First-principles data

Compound; Case; Functional; Remark; Result
surface-hydroxylated m-HfO₂(-111) (2.3 OH_t and 2.3 OH_br per nm²); "C atom (in C4H12GaN2; bonded to 3 H and N; one of 4 alike) of the adsorbed product of the step O-H* + Ga(NMe2)3 → O-Ga(NMe2)2* + HNMe2, surface concentration Γ = 0.76 nm⁻²"; r2SCAN+rVV10; the product may have lower forms; "minimum bond distance r_min(C–H) 1.09 angstrom; maximum bond distance r_max(C–H) 1.10 angstrom; carbon–nitrogen bond length 1.48 angstrom; height h above the top non-H atom of the adsorbate-free slab 1.2 angstrom"
AlN(10-10) with one OH on each surface Al atom and one H on each surface N atom; "C atom (bonded to 3 H and Ga; one of 3 alike) of intact adsorbed GaMe3, surface concentration Γ = 1.08 nm⁻²"; r2SCAN+rVV10; the surface is metastable, as it has a lower form; "minimum bond distance r_min(C–H) 1.09 angstrom; maximum bond distance r_max(C–H) 1.10 angstrom; carbon–gallium bond length 1.99 angstrom; height h above the top non-H atom of the adsorbate-free slab 1.9 angstrom"
α-Al₂O₃(0001) chlorinated to 5.1 terminal Cl and 5.1 bridging OH per nm²; "C atom (in C4H12NSi; bonded to 3 H and C; one of 2 alike) of the adsorbed product of the step O-H* + SiH2(NEt2)2 → O-SiH2(NEt2)* + HNEt2, surface concentration Γ = 0.73 nm⁻²"; r2SCAN+rVV10; the product may have lower forms; "minimum bond distance r_min(C–H) 1.08 angstrom; maximum bond distance r_max(C–H) 1.09 angstrom; d_C-C 1.52 angstrom; height h above the top non-H atom of the adsorbate-free slab 1.5 angstrom"
α-cristobalite SiO₂ (101) with silanol number αOH = 4.9 nm⁻² (single silanols); "C atom (in C4H11O2Si; bonded to 2 H, O and C; one of 2 alike) of the adsorbed product of the step O-Si(OEt)3* → O-SiH(OEt)2* + MeCH=O (earlier: Si(OEt)4 binds at O-H and loses OEt as EtOH), surface concentration Γ = 0.61 nm⁻²"; r2SCAN+rVV10; the product may have lower forms; "minimum bond distance r_min(C–H) 1.09 angstrom; maximum bond distance r_max(C–H) 1.10 angstrom; carbon–oxygen bond length 1.45 angstrom; d_C-C 1.51 angstrom; height h above the top non-H atom of the adsorbate-free slab 1.7 angstrom"
hydroxylated wurtzite ZnO(0001), with 5.6 bridging OH per nm²; "C atom (bonded to 3 H and N; one of 2 alike) of intact adsorbed SiMe3(NMe2), coverage 0.92 per nm²"; r2SCAN+rVV10; "the slab has an unscreened polarization field; a bond of the surface opens"; "minimum bond distance r_min(C–H) 1.09 angstrom; maximum bond distance r_max(C–H) 1.10 angstrom; carbon–nitrogen bond length 1.49 angstrom; height h above the top non-H atom of the adsorbate-free slab 1.5 angstrom"
(0001) face of beta-Si₃N₄ bearing 6.0 OH and 6.0 NH species per square nanometre; "C atom (in C10H31N5Ta, which has no bond to the surface; bonded to 3 H and N; one of 10 alike) of reacted Ta(NMe2)5 (turned into C10H31N5Ta (with H from the slab, with no bond to the surface)), surface concentration Γ = 0.67 nm⁻²"; r2SCAN+rVV10; "the surface is metastable, as it has a lower form; other products may be lower"; "minimum bond distance r_min(C–H) 1.09 angstrom; maximum bond distance r_max(C–H) 1.10 angstrom; carbon–nitrogen bond length 1.45 angstrom; height h above the top non-H atom of the adsorbate-free slab 5.1 angstrom"